C [Fd-3m, cubic], W(C) center, charge -1, 1 unpaired electron, no free-carrier scattering, 1e20 defects/cm³
functional: PBEsol (partly with r²SCAN force constants) + T-matrix and Boltzmann transport
remark: the same calculation in r2SCAN missed its lab check on dopants that give free carriers; leaves out scattering by the defect's spin or reorientation; rough, as its electronic state depends on the k-points; rough, as its distortion may be an artifact of one k-point; the force constants are rough; sensitive to a small gap between the defect's levels
relative lowering of the 300 K lattice thermal conductivity: 85 %
Δ(1/κ) at 300 K: 2.5 m K/kW